## Hf6TaNbAl4 in C2/m
r²SCAN-L results
electronic DOS in a window of about ±0.4 eV centered on the Fermi energy: 0.787 states/eV per atom

## S5 Se1 Sn4 in #6
rVV10 results
electronic DOS in a window of about ±0.4 eV centered on the Fermi energy: 0.434 states/eV per atom
highest zone-center phonon frequency of the computed cell: 258.3 cm^-1
ΔE$_{mix}$ vs. R$\bar{3}$m Sn$_{2}$Se$_{3}$ and R$\bar{3}$m Sn$_{2}$S$_{3}$: -1.267 meV/atom

## In-Pb compound In$_{4}$Pb in #12
SG4 results
electronic DOS in a window of about ±0.4 eV centered on the Fermi energy: 0.454 states/eV per atom

## MgGd$_{3}$O (magnesium gadolinium oxide) in #166
optB88-vdW+U results
electronic DOS in a window of about ±0.4 eV centered on the Fermi energy: 0.723 states/eV per atom
largest local magnetic moment (spin contribution): 6.992 μB

## Sc$_{5}$Nb$_{2}$O$_{12}$ (scandium niobium oxide) in #12, -0.5% biaxial strain in the (100) plane
HSE06 results
electronic DOS in a window of about ±0.4 eV centered on the Fermi energy: 0.048 states/eV per atom
ΔE vs. the undeformed cell: 0.473 meV/atom
mean in-plane normal stress in the tension-positive convention: -1.338 GPa

## Al2 As1 In4 N5 in #156
mTASK results
electronic DOS in a window of about ±0.4 eV centered on the Fermi energy: 0.041 states/eV per atom

## Ti-Nb-V-Zn compound Ti$_{6}$Nb$_{2}$VZn$_{3}$ in #65
SOGGA11 results
electronic DOS in a window of about ±0.4 eV centered on the Fermi energy: 1.378 states/eV per atom

## Ba1 Ge1 Sr1 Te5 in #1
optB88-vdW results
electronic DOS in a window of about ±0.4 eV centered on the Fermi energy: 0.170 states/eV per atom

## Mg-Cd-Pt-Au compound Mg$_{5}$CdPt$_{4}$Au$_{2}$ in #139, at 10 GPa
WC results
electronic DOS in a window of about ±0.4 eV centered on the Fermi energy: 0.237 states/eV per atom

## Ta-Rh compound TaRh in #123
HSE06 results
electronic DOS in a window of about ±0.4 eV centered on the Fermi energy: 0.640 states/eV per atom
highest zone-center phonon frequency of the computed cell: 226.6 cm^-1

## C1 Ge5 Pb1 Si1 in #25
LDA results
electronic DOS in a window of about ±0.4 eV centered on the Fermi energy: 0.121 states/eV per atom

## Ba2 La1 Lu1 P4 Pd4 in #12
r²SCAN+SOC results
electronic DOS in a window of about ±0.4 eV centered on the Fermi energy: 0.274 states/eV per atom

## PdAuSn4 in P4/mmm
TPSS results
electronic DOS in a window of about ±0.4 eV centered on the Fermi energy: 0.477 states/eV per atom

## PbGe5C2 in Pmm2
PBEsol results
electronic DOS in a window of about ±0.4 eV centered on the Fermi energy: 0.094 states/eV per atom
Hill-averaged shear modulus G$_{H}$: 57.71 GPa
Hill Young's modulus E$_{H}$: 141.3 GPa
highest zone-center phonon frequency of the computed cell: 665.3 cm^-1
isotropic Poisson ratio (VRH): 0.224
longitudinal sound velocity v$_{l}$ (polycrystalline): 4.947 km/s

## VTa$_{3}$Nb$_{2}$C$_{6}$ (vanadium tantalum niobium carbide) in #156, on the lattice of HfTa3Nb2C6
AM05 results
electronic DOS in a window of about ±0.4 eV centered on the Fermi energy: 0.394 states/eV per atom

## B2 AlCo in #221
HSE06 results
remark: doubtful
electronic DOS in a window of about ±0.4 eV centered on the Fermi energy: 0.253 states/eV per atom
highest zone-center phonon frequency of the computed cell: 406.6 cm^-1